Calculated properties

PET-OMAD-S (machine-learned potential) predicts that CsI (cesium iodide) in Fm-3m, No. 225 has a Voigt-Reuss-Hill Poisson ratio ν_VRH of 0.320, a v_L (polycrystal) of 1.914 km s⁻¹, a transverse sound velocity v_t of the polycrystalline aggregate of 0.985 km s⁻¹ and a Debye temperature from elastic constants of 86.06 K. Measurements on CsI (CsCl structure, Pm-3m) find a Poisson's ratio of 0.268 (polycrystal, 298 K, Voigt-Reuss-Hill average of single-crystal constants, from single-crystal elastic constants). Measurements on CsI (CsCl type, Pm-3m) find a longitudinal speed of sound of 2.225 km/s (286 K, Hill average of single-crystal elastic constants, ultrasonic pulse), a transverse speed of sound of 1.276 km/s (286 K, Hill average from single-crystal constants, ultrasonic pulse) and a Debye temperature of 116.4 K (286 K, from elastic constants, Hill average of single-crystal elastic constants, ultrasonic pulse).